Calculated properties

compound & space group & system & functional & remark & result \\
\hline
NbSi$_2$ (niobium disilicide) & P6$_2$22, hexagonal & Pt at the Nb position (Pt$_{Nb}$) & r2SCAN meta-GGA & not checked against measurements & formation energy relative to the most stable Pt site in the extreme Nb-rich limit, where a native defect has zero formation energy 3.05 eV; formation energy relative to the most stable Pt site in the extreme Si-rich limit, where a native defect has zero formation energy 0.00 eV; defect formation energy relative to the lowest-energy Pt site, with chemical potentials halfway between their extremes 0.00 eV \\
VSi2 & P6222 & Pt on V's site & RPBE & not checked against measurements & formation energy relative to the most stable Pt site in the extreme V-rich limit, where a native defect has zero formation energy 1.30 eV; formation energy relative to the most stable Pt site in the extreme Si-rich limit, where a native defect has zero formation energy 0.00 eV; defect formation energy relative to the lowest-energy Pt site, with chemical potentials halfway between their extremes 0.00 eV \\